CoPd3 [P4/mmm], at 4 GPa / DFT (PBEsol) / magnetic moment per atom: 0.7 μ_B/atom; vs lab value: CoPd3 (phase not stated) at ambient pressure: saturation moment per atom 0.85 μB (extrapolated to 0 K and infinite field, magnetic induction)